With DFT-r2SCAN, we obtain for Nb3W2Mo4 (P-3m1) an ε_2^inter(3 eV) of 21 and an ε_2^inter(5 eV) of 24.
With r2SCAN+rVV10, we obtain for TlHfH2Cl8 (C2/m) an ε_2^inter(3 eV) of 0.97 and an ε_2^inter(5 eV) of 1.7.
Calculations on Pt2AgB (Cmcm) with DFT-r2SCAN yield an ε_2^inter(0.5 eV) of 26, an ε_2^inter(0.75 eV) of 28, an ε_2^inter(1 eV) of 24, an ε_2^inter(1.25 eV) of 31, an ε_2^inter(1.5 eV) of 25 and an ε_2^inter(2 eV) of 22.
With r2SCAN+rVV10, we obtain for BaPt2Bi2 (I4/mmm) an ε_2^inter(3 eV) of 8.0 and an ε_2^inter(5 eV) of 9.1.
Calculations on AgAuZn3 (Pnma) with DFT-r2SCAN yield an ε_2^inter(0.5 eV) of 115, an ε_2^inter(0.75 eV) of 74, an ε_2^inter(1 eV) of 51, an ε_2^inter(1.25 eV) of 36, an ε_2^inter(1.5 eV) of 27 and an ε_2^inter(2 eV) of 16.
With DFT-r2SCAN, we obtain for Sr3CaSn12 (P4/mmm) an ε_2^inter(3 eV) of 5.6 and an ε_2^inter(5 eV) of 4.8.
Calculations on Li4Yb3Ge2N6 (C2/m) with DFT-r2SCAN yield an ε_2^inter(0.5 eV) of 5.9, an ε_2^inter(0.75 eV) of 5.3, an ε_2^inter(1 eV) of 6.4, an ε_2^inter(1.25 eV) of 6.4, an ε_2^inter(1.5 eV) of 5.2 and an ε_2^inter(2 eV) of 2.5.
With DFT-r2SCAN, we obtain for Hf2ZnN (R-3m) an ε_2^inter(0.5 eV) of 13, an ε_2^inter(0.75 eV) of 14, an ε_2^inter(1 eV) of 23, an ε_2^inter(1.25 eV) of 25, an ε_2^inter(1.5 eV) of 28 and an ε_2^inter(2 eV) of 22.
With DFT-r2SCAN, we obtain for CaAuGaAl (Amm2) an ε_2^inter(3 eV) of 15 and an ε_2^inter(5 eV) of 5.0.
Calculations on Pt2SnSb (P-6m2) with DFT-r2SCAN yield an ε_2^inter(0.5 eV) of 58, an ε_2^inter(0.75 eV) of 46, an ε_2^inter(1 eV) of 25, an ε_2^inter(1.25 eV) of 24, an ε_2^inter(1.5 eV) of 26 and an ε_2^inter(2 eV) of 19.
With DFT-r2SCAN, we obtain for MoNi2B4 (Immm) an ε_2^inter(0.5 eV) of 63, an ε_2^inter(0.75 eV) of 44, an ε_2^inter(1 eV) of 37, an ε_2^inter(1.25 eV) of 27, an ε_2^inter(1.5 eV) of 20 and an ε_2^inter(2 eV) of 16.
Calculations on Ba2Pd6P3 (P-62m) with DFT-r2SCAN yield an ε_2^inter(3 eV) of 12 and an ε_2^inter(5 eV) of 5.0.
Calculations on ErNiBC (P4/nmm) with DFT-r2SCAN yield an ε_2^inter(0.5 eV) of 8.0, an ε_2^inter(0.75 eV) of 20, an ε_2^inter(1 eV) of 19, an ε_2^inter(1.25 eV) of 23, an ε_2^inter(1.5 eV) of 22 and an ε_2^inter(2 eV) of 20.
Calculations on BaCa3Pd8 (P3m1) with DFT-r2SCAN yield an ε_2^inter(0.5 eV) of 27, an ε_2^inter(0.75 eV) of 33, an ε_2^inter(1 eV) of 37, an ε_2^inter(1.25 eV) of 32, an ε_2^inter(1.5 eV) of 25 and an ε_2^inter(2 eV) of 19.
Calculations on CrPdAl2 (P4/mmm) with DFT-r2SCAN yield an ε_2^inter(3 eV) of 14 and an ε_2^inter(5 eV) of 9.0.
With DFT-r2SCAN, we obtain for TiTaCo (Fmmm) an ε_2^inter(3 eV) of 18 and an ε_2^inter(5 eV) of 10.